Computed values

| Formula | Space group | System | Method | Remark | Result | expt. |
|---|---|---|---|---|---|---|
| Cu2BaSiS4 | No. 23 | - | HSE06 | - | computed lowest direct bandgap 2.07 eV | - |
| V2In2O7 | No. 62 | - | r²SCAN+U+rVV10 | - | ΔH_f -2.19 eV per atom | - |
| Al2Ag10Ca(100) slab | No. 69 | - | r2SCAN | - | workfunction 4.05 eV | - |
| Cd4Te3Se | No. 25 | - | HSEsol | - | net spin moment 0.00 μ_B/atom | - |
| Al9Ca5 | No. 166 | - | linear response in r²SCAN | - | dimensionless e-ph coupling constant 0.33 | - |
| BaTeS3 | Pnma | - | phonons at Γ and the response to a field (r²SCAN+rVV10) | - | static dielectric constant ε_s (AMSET input) 13.2; effective energy of the polar optical phonons 20 meV | - |
| perovskite-type Rh3PrB | - | - | r2SCAN | - | G 81 GPa; Young's modulus E 212 GPa | - |
| KSi3As3 | Pbam | - | r2SCAN | - | net spin moment 0.00 μ_B/atom | - |
| ScO | No. 59 | - | Meep, on r²SCAN | - | image contrast of the mask's dense lines 100 %; mask-induced best-focus difference between two pitches 15.1 nm | - |
| Pa3LiO8 | No. 221 | - | r²SCAN, harmonic | - | lowest Γ-point optical phonon frequency (r2SCAN, negative if imaginary) 85 cm-1; highest zone-centre mode frequency from r²SCAN, neglecting LO–TO splitting 675 cm-1; lowest cell-doubling phonon frequency (r2SCAN, negative if imaginary) -30 cm-1; phonon ω_min (r2SCAN, negative if imaginary, else 0) -30 cm-1; maximum phonon frequency (r2SCAN) 675 cm-1 | - |
| LuZnGaO4 | R3m | - | r²SCANh | - | ΔH_f -2.61 eV per atom | - |
| W2Bi3SbO12 | No. 1 | - | HSE06 | - | computed bandgap 2.80 eV | - |
| Cd4CsP3 | No. 123 | - | r²SCAN+rVV10 | - | volume per atom 25.6 A^3/atom | - |
| Mg2SiO4 | No. 227 | - | HSE06 | - | ΔH_f -2.87 eV per atom | formation enthalpy = -512 kcal/mol, or -3.17 eV/atom (spinel, 298 K) |
| Nb3C | No. 59 | - | G₀W₀@r²SCAN | - | excited-electron lifetime at 2 eV from one-shot GW 8.3 fs; λ_IMFP of electrons at an energy of 2 eV (G0W0) 3.8 nm; λ_IMFP of electrons at an energy of 5 eV (G0W0) 0.6 nm; hot-hole lifetime at 2 eV (G0W0) 5.2 fs; inelastic scattering length of holes at 2 eV in the G0W0 approximation 1.2 nm | - |
| Sr4Zn | I4/mmm | - | r2SCAN | - | net spin moment 0.00 μ_B/atom | - |
| V4MgCu3O14 | No. 1 | - | r²SCAN+U | without scattering by spins | a-axis lattice thermal conductivity κ_lat at room temperature (r2SCAN+U, phonon BTE) 1.48 W m-1 K-1; lattice thermal conductivity along the b axis at room temperature (BTE, r2SCAN+U) 1.49 W m-1 K-1; lattice thermal conductivity along the c axis at room temperature (BTE, r2SCAN+U) 1.85 W m-1 K-1; largest principal value of the r2SCAN+U BTE lattice thermal conductivity tensor at room temperature 1.86 W m-1 K-1; average lattice thermal conductivity of the isotopically pure crystal at room temperature (BTE, r2SCAN+U) 1.55 W m-1 K-1 | - |
| Ba3Cd2Bi2Sb2 | C2/m | (20-1) surface | r²SCAN+rVV10 | - | surface formation energy 0.51 J m⁻² | - |
| ZnMg3S4 | No. 215 | temperature: 300, mass of: Mg, mass: 65.4 | Boltzmann equation in r²SCAN, with Mg's mass set to 65.4 | - | wave-like tunneling fraction of the lattice thermal conductivity at room temperature from the Boltzmann transport equation in r2SCAN with the mass of one element altered 1.41 %; four-phonon contribution to the total scattering rate of heat-carrying phonons at room temperature with one element's mass modified (BTE, r2SCAN) 14.3 %; κ-weighted median phonon MFP at room temperature with mass substitution on one element (Boltzmann transport, r2SCAN meta-GGA) 228.6 nm; BTE-calculated LTC along the a axis at room temperature using r2SCAN with one element assigned a different mass 24.49 W m-1 K-1; phonon thermal conductivity along the b axis at room temperature from r²SCAN Boltzmann transport calculations with the mass of one atomic species modified 24.49 W m-1 K-1; r²SCAN Boltzmann transport lattice thermal conductivity κ_lat along c at room temperature with an artificial mass for one element 24.49 W m-1 K-1 | - |
| zinc-blende InSb | - | - | r²SCAN+rVV10 | - | crystallographic density D_x 5.67 g/cc; signed distance to the hull of all other phases (positive above) -183 meV per atom; E_coh per atom 2.92 eV per atom | density = 5.78 g/cm³ (cubic), cohesive energy = 2.79 eV per atom (atomisation enthalpy) |
| CaPo | No. 225 | - | HSE06 | - | computed lowest direct bandgap 2.41 eV; computed band-gap energy (incl. SOC) 1.26 eV | - |
| NbZrB2 | No. 38 | - | r2SCAN | - | crystallographic density D_x 6.86 g/cc; signed distance to the hull of all other phases (positive above) 46 meV per atom; E_coh per atom 6.91 eV per atom; N(E_F) 0.35 per eV per atom | - |
| Al5As3Se3 | Cm | - | r2SCAN | - | ΔH_f -0.78 eV per atom | - |
| SnSc4N3 | No. 194 | - | r2SCAN | - | crystallographic density D_x 5.02 g/cc; signed distance to the hull of all other phases (positive above) 4 meV per atom; E_coh per atom 6.01 eV per atom; N(E_F) 0.17 per eV per atom | - |
| Gd3YO6 | R-3 | - | HSE06, on the structure from r²SCAN | - | electronic dielectric constant 3.69 | - |
| CdGeP2 chalcopyrite | - | - | phonons at Γ and the response to a field (r²SCAN) | - | static dielectric constant ε_s (AMSET input) 13.2; effective energy of the polar optical phonons 37 meV | - |
| vysotskite (PdS) | P42/m | - | HSE06 | - | ΔH_f -0.53 eV per atom | formation enthalpy = -18 kcal/mol (298 K) |
| Cd3MgTe4 | No. 38 | - | r²SCANh | - | ΔH_f -0.74 eV per atom | - |
| AgCr2Te4 | Fd-3m | - | r²SCAN, from the optical spectrum | - | free-carrier plasma energy 2.63 eV | - |
| ZrOTe | No. 129 | - | r2SCAN | - | ΔH_f -2.37 eV per atom | - |
| Cu8As | No. 139 | - | r²SCAN+rVV10 | - | G 48 GPa; Young's modulus E 131 GPa | - |
| WSeCl3 | C2/m | (20-3) surface | r2SCAN | - | surface formation energy 0.04 J m⁻² | - |